Cr4ZnGaC2 in P-6m2 by DFT (r2SCAN) => spontaneous magnetization 0.058 T, spin polarization at EF 34 %
KAgNpS3 in Cmcm by DFT (r2SCAN) => spontaneous magnetization 0.23 T